Computed values

[r²SCAN on HSE06 geometries] monoclinic hafnium dioxide (space group P2₁/c, monoclinic), Si replacing Hf neighboring a Cu interstitial defect, charge 0, spin 1/2, about C1 symmetry, nucleus: O with 1 Cu at 2.02 Å and 3 Hf at 2.13 to 2.22 Å, 2.02 Å from the atom with the most spin: ¹⁷O quadrupolar coupling constant CQ = -1.38 MHz, net unpaired spin inside the atomic Voronoi polyhedron = 0.056 electrons
[transition-state theory with Eckart tunneling on ωB97M-V//ωB97X-D3(BJ)] gas-phase abstraction from Ta(CH₃O)₅ by atomic hydrogen to form Ta(CH₃O)₄(HCHO) and H₂ (remark: not checked against measurements): log10 k at 100 °C (high-pressure limit, k in cm³ molecule⁻¹ s⁻¹) = -14.1, log10 k at 200 °C (high-pressure limit, k in cm³ molecule⁻¹ s⁻¹) = -13.5, log10 k at 300 °C (high-pressure limit, k in cm³ molecule⁻¹ s⁻¹) = -13.0, log10 k at 400 °C (high-pressure limit, k in cm³ molecule⁻¹ s⁻¹) = -12.7
[PBEsol] amorphous SiO₂ surface with 4.1 OH groups per nm², band of the O-H stretch of weakly hydrogen-bonded OH bonded to Si (one mode per cell) at the reacting site before the step O-H* + (O)2MoCl3* → (O)3MoCl2* + HCl (earlier: MoCl5 binds at O-H and loses Cl as HCl, then the grafted group loses Cl as HCl to another O-H), 1.5 nm² cell (remark: one small patch, and a learned potential made the glass): average length of the stretching bonds = 0.987 angstrom
[r²SCAN+rVV10//rev-vdW-DF2] SiH₂I₂* dissociation to SiHI₂* + H* on the (111) face of Si-terminated CoSi₂ carrying 0.7 diisopropyl-diazabutadiene per nm², 1.49 nm² cell, iPr-dad: 1,4-diisopropyl-1,4-diazabutadiene (remark: not checked against measurements): surface reaction energy ΔE, each adsorbate in its own cell = -1.61 eV
[HSE06] monoclinic zirconium oxide (space group P2₁/c, monoclinic), Al replacing Zr neighboring Cl replacing O, charge +1, spin 1/2, on the O site with 3 Zr at a mean 2.09 Å, about C1 symmetry, nucleus: Zr with 7 O at 2.01 to 2.41 Å, 2.17 Å from the atom with the most spin (remark: this charge is never the stable one): CQ(⁹¹Zr) = -31.5 MHz, asymmetry parameter η = 0.36, net unpaired spin inside the atomic Voronoi polyhedron = -0.013 electrons, s-orbital spin population in the atom's PAW sphere = -0.003 electrons, net p-electron spin within the atom's projector augmented-wave sphere = -0.001 electrons, d contribution to the site's PAW-sphere spin magnetisation = -0.009 electrons
[harmonic transition-state theory on r²SCAN+rVV10//rev-vdW-DF2] CH₃CH₂OH* → CH₃CH₂O* + H* on Ru(0001) with 3.1 nm⁻² of preadsorbed N,N'-dimethylacetamidinate, 1.59 nm² cell, Me-amd: N,N'-dimethylacetamidinate (remark: the same calculation in rev-vdW-DF2 missed its lab check on clean surfaces' barriers): base-10 logarithm of the forward reaction rate constant in s⁻¹ at 200 °C = 7.0, base-10 logarithm of the forward reaction rate constant in s⁻¹ at 300 °C = 7.8, base-10 logarithm of the forward reaction rate constant in s⁻¹ at 400 °C = 8.4, log10 of the reverse reaction rate per site in s⁻¹ at unit coverages and 300 °C = 5.1
[r²SCAN+rVV10//rev-vdW-DF2] MoCl₅ on the Si-terminated tetragonal MoSi₂(112) surface at an initial Cl coverage of 4.8 atoms/nm², 1.24 nm² cell (remark: the same calculation in rev-vdW-DF2 missed its lab check on clean surfaces; the surface itself rearranges; the layer rearranges into a higher form than its reference, and a lower one may exist; it may split as it lands; an adsorbed state may be short-lived): E_ads − E_ads(clean surface), positive if weaker = 2.15 eV
[DD-RSH-CAM] cubic zinc(II) selenide, Be replacing Zn: d_min(Be–Se), q = 0 = 2.27 angstrom, displacement of Be from the lattice site in charge state 0 = 0.02 angstrom
[RPBE on rescaled rev-vdW-DF2 geometries] Ni substituting for one Mo atom in the first layer of the Mo(100) surface (remark: the same calculation in rev-vdW-DF2 missed its lab check on pure metals): ΔE_subst with ferromagnetic Ni(s) as source and Mo(s) as sink = -0.78 eV
[r²SCAN ΔSCF on r²SCAN+rVV10 geometries] Cu(100) (clean surface), surface Cu atom (bonded to 8 Cu, and to Zr of the adsorbate; 0.3 Å below the adsorbate-free surface's top heavy atom) beside intact adsorbed ZrCl4, coverage 0.99 per nm² (remark: its lab check passed, but had no case like this): Cu 2p3/2 BE (vs. EF, one-point calibration to experiment) = 933.27 eV, Cu 2p3/2 core-level shift with respect to the substrate line = 0.46 eV, initial-state term of ΔEB(Cu 2p3/2) relative to the substrate line = 0.71 eV, final-state term of ΔEB(Cu 2p3/2) relative to the substrate peak = -0.25 eV
[PBEsol] polar orthorhombic (Pca21) ZrO2 with La on 3.12% of the cation sites and H on 1.56% of the anion sites, stress-free, one quasi-random Zr31LaO63H cell, uniform polarization reversal through the tetragonal structure (remark: not checked against measurements): activation barrier for ferroelectric switching = 42.5 meV per formula unit, energy difference between the reversed and initial states at fixed dopant positions = 11.3 meV per formula unit, switched charge density along c divided by two (Ps) = 51.5 μC/cm²
[r²SCAN+rVV10] Pd_3 on unpassivated Si(100) p(2×2) (buckled-dimer reconstruction), unreacted with the surface (remark: this method missed its lab check; may include a change of the surface itself; an atom lies within the surface; rests on an intact structure that is metastable against reacting with the surface; the flat form isn't level): energy of the heaped or upright form relative to the flat-lying form = 0.75 eV
[PBE0-D3(BJ)//ωB97X-D3(BJ)] the gas-phase dissociative ionization e⁻ + Ge(hmds)2 → Ge(hmds)⁺ + hmds + 2 e⁻, hmds: bis(trimethylsilyl)amido (remark: not checked against measurements): 0 K thermochemical threshold energy = 9.13 eV
[r²SCAN] a-InGaZnO (In:Ga:Zn = 1:4:1), O atom (bonded to 1 In and 3 Ga; 3.05 Å from the defect) at interstitial H (charge -1; as a hydroxyl; nearest metals Ga at 2.4 Å, Ga at 2.6 Å, Zn at 2.7 Å, Ga at 2.8 Å and In at 3.0 Å) (remark: such values missed their lab check; a learned potential made the glass; it may ionize in a larger cell; metals trap two of the electrons, and in HSE06 such forms are almost never as stable as charge +1): C_Q(¹⁷O) = 2.98 MHz, electric field gradient asymmetry parameter = 0.55
[B2GP-PLYP-D3(BJ)//ωB97X-D3(BJ)] gas-phase dissociative ionization e⁻ + Pt(OH)(dmap) → Pt(OH)⁺ + dmap + 2 e⁻, dmap: 1-dimethylamino-2-propoxo (remark: not checked against measurements): 0 K thermochemical threshold energy = 13.66 eV
[HSE06 on r²SCAN geometries] low-density a-InGaZnO₄ model with ρ = 4.75 g·cm⁻³, O atom (bonded to 2 In, 1 Ga and 1 Zn; 3.28 Å from the defect) at two interstitial H from a split H2 (charge 0; as one H on metal and a hydroxyl; the metals nearest to either H are Zn at 1.6 Å, Ga at 2.5 Å, Zn at 2.5 Å, Ga at 3.2 Å and In at 3.7 Å) (remark: such values missed their lab check; a learned potential made the glass): C_Q(¹⁷O) = -3.89 MHz
[r²SCAN+rVV10] tetragonal (P42/nmc) Hf0.5Zr0.5O2 with Y on 6.25% of the cation sites and W on 3.12% of the cation sites, stress-free, one quasi-random Zr15Hf14Y2WO64 cell: effective coordination number of yttrium = 7.7, average length of bonds to Y = 2.310 angstrom, effective coordination number of hafnium = 6.6, average length of bonds to Hf = 2.138 angstrom, effective coordination number of zirconium = 6.7, average length of bonds to Zr = 2.153 angstrom
[RPBE//r²SCAN+rVV10] clean 4H-SiC(112̄0) after uptake of 11.2 HF/nm², reaction HF(g) → HF(surface, split or whole), 1.07 nm² cell (remark: r2SCAN+rVV10 missed its lab check on metals; a rebuilt layer, which a real surface needn't reach): cumulative average reaction energy up to this coverage, starting from zero = -2.60 eV, average reaction energy from 7.5 per nm² to this coverage = -1.00 eV
[r²SCAN on HSE06 geometries] anatase titania, Mn replacing Ti, charge -2, spin 5/2, about D2d symmetry, nucleus: O with 2 Ti at 1.86 to 1.87 Å and 1 Mn at 2.19 Å, 2.19 Å from the atom with the most spin, mean of 2 alike (remark: in a test radical the isotropic part was over 25% off the all-electron value): Fermi contact hyperfine coupling a_iso of ¹⁷O = -8.50 MHz, uniaxial hyperfine constant b of the oxygen-17 nucleus (A∥ = a + 2b) = -1.13 MHz
[r²SCAN+rVV10] a single Nb adatom at a B step (with a triangular microfacet) of Al(111) (remark: the adatom is metastable, as it's lower once it enters or rearranges the surface; the adatom is partly embedded, or the surface buckles under it): energy at the lower step edge relative to the terrace = -1.504 eV
[BEEF-vdW on rev-vdW-DF2 geometries] pristine NiAl(110), ordered monolayer of the carboxylic acid C7H6O2 (R-COOH → RCOO* + ½ H2, R = phenyl), 3.46 molecules per nm², 2 per cell (remark: this kind of calculation missed its lab check; such changes were mostly too negative): WF shift vs. uncoated substrate = -1.82 eV
[RPBE] ZrAl₃ (zirconium trialuminide) (space group I4/mmm, tetragonal), D023 structure, in shear on (010) along [100], other stresses relaxed (remark: not checked against measurements): γ_eng at τ_peak = 26 %
[r²SCAN+rVV10] H-terminated Ge(100)-(2×1) (one H per dimer atom), Si atom (in Cl3Si; bonded to 3 Cl, and to Ge of the surface) of the adsorbed product of the step Ge-H* + SiCl4 → Ge-SiCl3* + HCl, coverage 0.78 per nm² (remark: the product may have lower forms): shortest Si–Cl bond length = 2.05 angstrom, max. Si-Cl bond distance = 2.06 angstrom, r(Si_ads–Ge_surf) = 2.37 angstrom, height z (z = 0 at the top heavy atom of the adsorbate-free surface) = 2.1 angstrom
[DLPNO-CCSD(T)/CBS//B3LYP-D4 plus ωB97M-V/SMD solvation] reaction of aqueous OH⁻ with Si(SiH₃)₃-Br (a cluster model of Si after halogen etching) that breaks the Si-Br bond, 3 further explicit waters, etchant at 1 mol/L, direct path with no adduct (remark: this method missed its lab check; rough, as its top isn't a saddle): largest free energy barrier at 25 °C measured from the reactants or any preceding minimum = 35.5 kJ mol⁻¹, log10(k_Eyring/s⁻¹) per bond at 25 °C with 1 mol/L etchant = 6.6